Vacancy-mediated vanadium diffusion in hexagonal TaSi$_{2}$ (P6$_{2}$22, no. 180) (substitutional on the Ta site, paired with V_Ta) was studied in r2SCAN, where its Bader charge of V in the lowest-energy configuration equals 0.90 e, its μ(V) in the lowest-energy state equals 0 μB, its relaxation volume Ω$_{rel}$ of the lowest-energy state equals -9.8 Å^3, its closest V-Si contact in the lowest-energy structure equals 2.51 angstrom and its closest V-Ta contact in the lowest-energy structure equals 3.22 angstrom.